Computed values

LuTlTe2 (I4/mcm) by PBEsol → mean electron mass 0.25 electron masses
InAl3As4 (Amm2), on the lattice of GaAl3As4 by PBEsol → calculated band gap 1.05 eV
PbCaFeTaO6 (F-43m) by AM05+U → net moment 0.50 μB per atom
ordered Sn0.5Si0.5S0.5Se1.5, 2D form, at the lattice parameters of SnGeSSe3 by HSE06 → calculated smallest direct gap 1.344 eV
ordered LiTa0.5Nb0.5O3 (R3) by r²SCAN → calculated band gap 3.93 eV
Li2La2GaSi2 (Cmc2_1) by PBEsol → density of states within about 0.4 eV of the Fermi level 0.459 states/eV per atom
KBaTiNbO6 (F-43m) by MACE-MPA-0+D3(BJ) (machine-learned potential) → lowest optical phonon at the zone centre (negative if imaginary) -178.3 cm⁻¹
TaPtSe2Te2 (Pm) by PBE+D3(BJ) → volume 23.2 Å³ per atom